Calculated properties

ωB97M-V/SMD//B3LYP-D4 with no outer waters run on aqueous [Au(C2HO4)(H2O)3]²⁺, square planar, singlet, ligand bound by 1 carboxyl O, protonated at carboxyl O; ligand, in any protonation state: oxalate finished: Wiberg bond order from Au to the ligand's carboxyl O = 0.49, lowest Wiberg bond order from Au to water = 0.35, highest Wiberg bond order from Au to water = 0.43